Cd₂MgS₄Zn (R3m), neutral S-site vacancy (next to 3 Mg and 1 Zn), 32-atom supercell, elemental reference states by OFR2 (remark: doubtful: it includes the strain energy of another functional's geometry) -> defect formation energy 4.24 eV
Ge₆S₃SeTe₂ (P1), neutral antisite Ge on the S sublattice (5-fold site), 24-atom supercell, elemental reference states by r²SCAN (remark: doubtful: it includes the strain energy of another functional's geometry) -> defect formation energy 1.52 eV
MgCo6GaC2 (Fm-3m), neutral Mg vacancy, 40-atom cell, from the pure elements by PBEsol -> defect formation energy 2.70 eV
Ni₃Pt (Cmmm), neutral H interstitial defect, 32-atom supercell, Ni-rich conditions by PBEsol -> defect formation energy 0.17 eV
ordered Hf₀.₇₅Ti₀.₂₅N (P4/mmm), neutral Hf-site vacancy (site 2 of 2), 32-atom supercell, elemental reference states by MACE-MPA-0 (machine-learned potential) -> defect formation energy 2.27 eV
Mg₆NiO₈ (Fm3̄m), neutral antisite Ni on the Mg sublattice, 30-atom supercell, elemental reference states by HSE06 (remark: doubtful: it includes the strain energy of another functional's geometry) -> defect formation energy 2.60 eV
Al₃Ca₂Rh (R3̄m), neutral Rh-site vacancy, 24-atom supercell, elemental reference states by PET-OMat-S (machine-learned potential) -> defect formation energy 2.28 eV
Sc2NiGa (P4/mmm), neutral Ni vacancy, 32-atom cell, from the pure elements by r2SCAN+rVV10 -> defect formation energy 1.30 eV
Ge8S3SeTe4 (P1), neutral Te vacancy (site 3 of 4), 32-atom cell, from the pure elements by HSE06 (remark: doubtful: it includes the strain energy of another functional's geometry) -> defect formation energy 1.63 eV
Y5Sb3 (P63/mcm), neutral Sb vacancy, 32-atom cell, Sb-rich by SOGGA11 (remark: doubtful: it includes the strain energy of another functional's geometry) -> defect formation energy 4.07 eV
Al₄Cu₂Rh (Cmmm), neutral antisite Cu on the Rh sublattice, 42-atom supercell, elemental reference states by r2SCAN+D3(BJ)-ATM -> defect formation energy 2.15 eV
MgPd₅Te (P4/mmm), neutral antisite Pd on the Te sublattice, 28-atom supercell, elemental reference states by mBEEF (remark: doubtful: it includes the strain energy of another functional's geometry) -> defect formation energy 3.09 eV
Al₂CuPt₂Ru (P4̄m2), neutral Ru-site vacancy, 24-atom supercell, elemental reference states by r2SCAN+SOC (remark: doubtful: it includes the strain energy of another functional's geometry) -> defect formation energy 0.29 eV
RaCdSbF (P4/nmm), neutral Ra-on-Cd antisite, 32-atom cell, from the pure elements by r2SCAN+D3(BJ)-ATM (remark: doubtful) -> defect formation energy 0.96 eV
AsCuO₄Tl₂ (P2₁), neutral Tl-site vacancy (4-fold site), 32-atom supercell, elemental reference states by r²SCAN (remark: doubtful: it includes the strain energy of another functional's geometry) -> defect formation energy 2.00 eV
Fe₃S₈ (R3̄), neutral S-site vacancy (3-fold site), 33-atom supercell, S-rich conditions by PBEsol -> defect formation energy 2.01 eV